Calculated properties

We ran DFT (LDA) on fluorite-type PtAl2 in Fm-3m (at 1.5 GPa) (remark: without LO-TO splitting) and found that its ω_max(Γ) is 308 1/cm.

When Ga2ZnSe4 in I-4 (with the lattice vectors of ZnGa2S4) is calculated with HSE06@PBE, the calculated min. direct gap is 2.666 eV. When unstrained Ga2ZnSe4 (defect chalcopyrite, I-4) is measured, the band gap is 2.2 eV (298 K, approximate).

We ran DFT-PBE on Zr2ScB6 in R-3m (remark: doubtful: it includes the strain energy of another functional's geometry) and found that its enthalpy of mixing ΔH_mix from the P6/mmm end members ZrB2 and ScB2 is -9.638 meV per atom.

We ran PET-MAD-S 1.6 (machine-learned potential) on Sn2Ni3P2 in R-3m and found that its elastic modulus C44 is 52.74 GPa, its Poisson's ratio (Voigt–Reuss–Hill average) is 0.341, its speed of sound (longitudinal, polycrystalline) is 4.507 km s⁻¹, its polycrystalline transverse sound velocity is 2.214 km s⁻¹ and its elastic Debye temperature θ_D is 296.5 K.

When GaBPSb in P3m1 (-4.5% uniaxial strain parallel to [0001]) is calculated with PBEsol on HSE06 bands+SOC, the electron mobility (directional average, 300 K) is 284.6 cm² V⁻¹ s⁻¹, the μ_e along the stress axis at room temperature is 94.96 cm² V⁻¹ s⁻¹, the average μ_e perpendicular to the stress direction at room temperature is 379.5 cm² V⁻¹ s⁻¹, the hole mobility at room temperature averaged over x, y and z is 1830 cm² V⁻¹ s⁻¹, the μ_h along the stress axis at room temperature is 938.0 cm² V⁻¹ s⁻¹ and the average hole mobility perpendicular to the stress at room temperature is 2276 cm² V⁻¹ s⁻¹.

We ran PBE+D3 on Na3As-type Li3P ((11-20)-plane biaxial strain: +0.5%) and found that its average electron effective mass is 0.30 m_e.

We ran DFT-r2SCAN on rock-salt TiC (-1% uniaxial strain parallel to [111]) and found that its e-ph resistivity at room temperature (I ∥ ab) is 11.88 μΩ cm, its c-axis resistivity due to electron-phonon scattering at room temperature is 11.09 μΩ cm, its λ is 0.205 and its electronic mean free path at room temperature is 23.27 nm. Experimentally, unstrained TiC (Fm-3m) has a resistivity of 52 μΩ cm. Experimentally, unstrained TiC (face-centred cubic, Fm-3m) has a resistivity of 68 μΩ cm (298 K).

When AlInO3 in R3m ((0001)-plane biaxial strain: +2.4%) is calculated with PW91 (remark: doubtful), the directionally averaged hole effective mass (harmonic mean) is 1.727 m_e.